Calculated properties

## Ru(CH2CHCHCH2)(CO)3(ads) → Ru(CH2CHCHCH)(CO)3(ads) + H(ads) on Ru(0001) at a CH2CHCHCH2 precoverage of 1.9 nm⁻², 1.59 nm² of surface per periodic cell
rev-vdW-DF2 results
remark: this method missed its lab check on clean surfaces' barriers; a ligand is bound by another atom than usual
Ea from the adsorbed reactant: 0.29 eV